Calculated properties

Crystal  Space group  Case  Method  Remark  Result
clean Ru(0001)  -  reaction Ru(C6H6)(chd) → C12H13Ru* + H* (by C-H scission; Ru(C6H6)(chd) = (benzene)(1,3-cyclohexadiene)ruthenium), A = 1.01 nm² per cell  optB88-vdW//r2SCAN+rVV10  r2SCAN+rVV10 missed its lab check on barriers; crowded by its periodic images  ETS − E(separated reactants) -2.46 eV
CoSi2  Fm-3m  free-standing 1.84 nm thick (111) film, 18 atomic layers, both faces Si-terminated and cut 0.77 Å above the next Co layer, with 8.2 F atoms/nm² adsorbed in an ordered layer on the top face, 300 K, current along [10-1]  PBEsol on rescaled r2SCAN geometries  not checked against measurements; partly reconstructed from the ideal cut  Sharvin conductance per unit width with EF shifted by -0.2 eV 17.6 G₀/nm; Sharvin conductance per unit width with EF shifted by -0.1 eV 17.0 G₀/nm; Sharvin conductance per unit width with EF shifted by +0.1 eV 15.6 G₀/nm; Sharvin conductance per unit width with EF shifted by +0.2 eV 14.3 G₀/nm
the gas-phase ion-pair formation e⁻ + SnCl4(thf) → SnCl4⁻ + THF⁺ + e⁻  -  thf: tetrahydrofuran  r2SCAN-D4//ωB97X-D3(BJ)  not checked against measurements  thermochemical threshold at 0 K 6.89 eV
Y-doped wurtzite Ga0.75Sc0.25N with Y on 8.33% of cation sites  -  0 GPa, Ga32Sc12Y4N48 quasirandom supercell, single configuration  r2SCAN+rVV10  -  mean Born effective charge of Ga, ⊥ c 2.71 e; mean Z*zz of Ga (z ∥ c) 2.79 e; mean Born effective charge of Y, ⊥ c 3.21 e; mean Z*zz of Y (z ∥ c) 3.48 e; mean Born effective charge of Sc, ⊥ c 3.04 e; mean Z*zz of Sc (z ∥ c) 3.34 e
t-ZrO2:Cr (P42/nmc) with 6.25% Cr on the cation sublattice and 1.56% charge-compensating V_O on the O sublattice  -  0 GPa, Zr30Cr2O63 quasirandom supercell, single configuration  r2SCAN+rVV10  -  mean net Bader charge of Cr 1.87 e; mean net Bader charge of Zr 2.69 e; mean net Bader charge of O -1.34 e
GeH4 + SiH3N(CH3)2 → GeH3N(CH3)2 + SiH4 (gas-phase ligand exchange)  -  -  ωB97M-V//ωB97X-D3(BJ)  not checked against measurements  H(TS) − H(separated reactants) at 298 K on the singlet (S = 0) surface 139.8 kJ/mol
slab model of the tetragonal ZrO2 (100) surface (P42/nmc, free-standing, 8 cation layers)  -  3.6 × 3.6 × 5.2 Å cell setting, -3% equibiaxial strain, adsorbate-free  r2SCAN+rVV10  not checked against measurements  relative energy of the identically strained bulk counterpart (unstrained monoclinic P21/c bulk taken as zero) 123.8 meV per cation
4H-SiC  -  Si vacancy paired with As incorporated on the Si sublattice, 4H polytype, charge -1, spin 1, on the quasi-cubic site of Si and the quasi-cubic site of Si, about C1 symmetry, nucleus: Si with 4 C at 1.83 to 1.90 Å, 1.83 Å from the atom with the most spin, the lower in isotropic coupling's size of 2 such  HSE06  -  integrated spin magnetization in the atom's Voronoi volume 0.005 electrons; s-orbital spin population in the atom's PAW sphere -0.004 electrons; p-projected spin magnetization within the atom's PAW sphere -0.008 electrons; d-orbital spin population in the atom's PAW sphere 0.010 electrons
amorphous In-Ga-Zn-O (In:Ga:Zn = 2:3:1)  -  O atom (bonded to 2 In and 2 Ga at 2.00 to 2.24 Å), melt-quench model no. 2, without defects  LAK on r2SCAN geometries  such values missed their lab check; a learned potential made the glass; the sign means little, as η is near 1  C_Q (e²qQ/h) of ¹⁷O 1.96 MHz
hydroxylated α-Al2O3(0001), with 15.3 bridging OH per nm²  -  band of the O-H stretch of hydrogen-bonded OH bonded to two Al (the 3rd highest in wavenumber of 3 such; one mode per cell) at the reacting site after the step O-H* + SiMe3Cl → O-SiMe3* + HCl, 1.4 nm² cell  PBEsol  such values missed their lab check in r2SCAN+rVV10; the product may have lower forms  wave number (harmonic) 3527 cm^-1
a-Ta2O5 with a surface OH coverage of 4.7 per nm²  -  reaction O-H* + Ru(tmm)(CO)3 → O-Ru(CO)3(tmm·H)* (Ru(tmm)(CO)3 = tricarbonyl(trimethylenemethane)ruthenium) at a full inhibitor layer of trimethoxy(propyl)silane (bound by Si(nPr)(OMe)3 + H* → SiC5H13O2* + CH4O; 1.6 per nm²), A = 1.27 nm², P = 10 Pa  transition-state theory on rev-vdW-DF2//r2SCAN+rVV10  not checked against measurements; a higher saddle may lie on the way; an unconfirmed saddle; one patch of a glass that a learned potential made; the product can fall back, so it assumes a further step that takes 1 s; the slab has a lower form; with estimated vibrations  log10 of the net rate per site in s⁻¹ at 150 °C, ignoring competing reactions -12.1; log10 of the net rate per site in s⁻¹ at 250 °C, ignoring competing reactions -11.4; log10 of the net rate per site in s⁻¹ at 350 °C, ignoring competing reactions -11.9
amorphous Al2O3 on monolayer MoS2  -  O atom (bonded to 1 H at 0.95 Å and 2 Al at 1.77 to 1.98 Å; 3.0 Å from the defect's centre; 2.2 Å into the amorphous Al2O3 from the interface) at an O dangling bond (backed by one Al) with F in place of the O (charge 0; 0.8 Å into the amorphous Al2O3 from the interface) in a stack  HSE06 ΔSCF on HSE06+D3(BJ) geometries  atoms' shifts narrowly missed their lab check; one small model of the interface  O 1s core-level shift relative to the same atom in the defect-free structure 0.58 eV
AlH2(CH3) adsorbate on the aluminum-terminated (001) face of θ-CuAl2  -  -  rev-vdW-DF2  this method missed its lab check  chemisorption or physisorption energy (negative if bound) -1.89 eV; reaction energy of formation from solid aluminum, gaseous CH4 and gaseous H2 -0.30 eV
Ge-substituted rutile TiO2 (2 Ge_Ti per 8-f.u. cell)  -  one quasi-random realization, no residual stress  r2SCAN+rVV10  not checked against measurements  total energy referenced to 0.75 rutile-phase TiO2 plus 0.25 rutile-phase GeO2 62.3 meV per formula unit
am-InGaZnO4  -  Zn atom (bonded to 3 O; to 4 O without the defect; 1.76 Å from the defect) at an O vacancy (charge 0; the missing O was bonded to 1 In and 3 Zn; nearest metals Zn at 1.6 Å, Zn at 1.8 Å, In at 1.9 Å, Zn at 2.5 Å and Ga at 3.3 Å)  HSE06 on r2SCAN geometries  such values missed their lab check; a learned potential made the glass  nuclear quadrupole coupling constant C_Q of ⁶⁷Zn 22.0 MHz
Si(001)-2x1:H  -  reaction H* + H* → H2(g) (recombinative desorption) with one atom from each of two neighbouring top atoms that aren't dimerised (SiH-H and SiH-H), A = 2.36 nm² per surface cell  transition-state theory on rev-vdW-DF2//r2SCAN+rVV10  r2SCAN+rVV10 missed its lab check on barriers; a lower path may exist  log k (base 10, s⁻¹), 400 °C -5.5; log k (base 10, s⁻¹), 600 °C -1.2; log k (base 10, s⁻¹), 800 °C 1.6; log k (base 10, s⁻¹), 1000 °C 3.4